Simulation summary

At the PBEsol level, FeCo3Pd in P-1 (P-1 order with 62% unlike pairs) shows an energy of formation of 0.07 eV/atom.
According to LDA, C$_2$H$_{12}$B$_2$N$_2$ in P2$_1$/c, #14 (remark: doubtful: it includes the strain energy of another functional's geometry) has an energy of formation of -0.36 eV/atom.
At the TM level, BaAgCuSe$_2$ in Cmme, #67 shows an energy of formation of -0.85 eV/atom.
At the PBEsol level, copper indium selenide (CuInSe$_2$) in R$\bar{3}$m, #166 shows an energy of formation of -0.28 eV/atom. In experiments on CuInSe2 (I-42d), the formation enthalpy is -200 kJ/mol.
At the PBEsol level, Pt$_4$Te$_3$Se$_5$ in Pm, #6 shows an energy of formation of -0.35 eV/atom.
At the r²SCAN+rVV10 level, VPtPdCu in F$\bar{4}$3m, #216 shows an energy of formation of -0.24 eV/atom.
At the PBEsol level, Ta$_2$Sn in P6$_3$/mmc, #194 shows an energy of formation of 0.13 eV/atom.
At the PBEsol level, CdGaBiSe in R3m shows an energy of formation of -0.24 eV/atom.
According to PBEsol, La$_2$Rh$_4$FeAs$_3$ in P$\bar{4}$m2, #115 has an energy of formation of -0.85 eV/atom.
According to BEEF-vdW, PdAgCuS$_4$ in Imma, #74 has an energy of formation of -0.08 eV/atom.
According to LDA, MnNbO$_3$ in R$\bar{3}$, #148 (remark: doubtful: it includes the strain energy of another functional's geometry) has an energy of formation of -2.41 eV/atom.
According to PBEsol, Sn$_3$Si$_4$C$_3$ in R3m, #160 has an energy of formation of 0.59 eV/atom.
At the r2SCAN level, Ga$_2$PAs in P$\bar{3}$m1, #164 shows an energy of formation of 0.00 eV/atom.
According to TPSS, Ti$_2$NbSnS$_8$ in P2/m, #10 (remark: doubtful: it includes the strain energy of another functional's geometry) has an energy of formation of -0.99 eV/atom.
At the r²SCAN-L level, Sn$_3$HgS$_4$ in P$\bar{4}$3m, #215 shows an energy of formation of -0.13 eV/atom.
At the MACE-MPA-0 (machine-learned potential) level, VPd$_6$In in P4/mmm, #123 shows an energy of formation of -0.38 eV/atom.
At the PBEsol level, ZnTiH$_6$ in R$\bar{3}$m, #166 shows an energy of formation of 0.19 eV/atom.
According to LDA, CuPdAu$_7$ in P$\bar{3}$1m, #162 (remark: doubtful: it includes the strain energy of another functional's geometry) has an energy of formation of 0.00 eV/atom.
At the LDA level, SrMgGa4 in P6/mmm (remark: doubtful: it includes the strain energy of another functional's geometry) shows an energy of formation of -0.35 eV/atom.
According to PBEsol, Co$_{10}$Au$_2$In$_3$Bi in Pmmm, #47 has an energy of formation of 0.28 eV/atom.
At the RPA@PBEsol level, RuCo$_2$Al$_3$ in P4/mmm, #123 (remark: doubtful: it includes the strain energy of another functional's geometry) shows an energy of formation of -0.55 eV/atom.
At the r2SCAN level, CaTiN$_2$O$_8$ in C2/m, #12 shows an energy of formation of -1.29 eV/atom.
At the r2SCAN level, Cd$_2$Hf$_7$O$_{16}$ in R$\bar{3}$, #148 shows an energy of formation of -3.46 eV/atom.
According to r2SCAN, MgZnSSe in R3m, #160 has an energy of formation of -1.20 eV/atom.
According to rVV10, C4H15B11Br6Si in P-1 has an energy of formation of -0.36 eV/atom.
According to HSE06, LaYAgAl in P4mm (remark: doubtful: it includes the strain energy of another functional's geometry) has an energy of formation of -0.42 eV/atom.
At the LDA level, Ni$_3$CuInBi in P3m1, #156 (remark: doubtful: it includes the strain energy of another functional's geometry) shows an energy of formation of 0.13 eV/atom.
According to r²SCAN+rVV10, Sn2GeCuSe4 in Pm has an energy of formation of -0.29 eV/atom.
At the vdW-DF3-opt1 level, TaPd in R$\bar{3}$m, #166 shows an energy of formation of -0.16 eV/atom.
According to LDA, bismuth disulfide (BiS$_2$) in C2/m, #12 (remark: doubtful: it includes the strain energy of another functional's geometry) has an energy of formation of -0.40 eV/atom.
At the r²SCAN+D3(BJ) level, C$_5$H$_7$F$_2$N$_5$ in Pnma, #62 shows an energy of formation of -0.46 eV/atom.
At the PBEsol level, Mn$_3$Sn in Fm$\bar{3}$m, #225 (remark: not the ground state) shows an energy of formation of 0.25 eV/atom.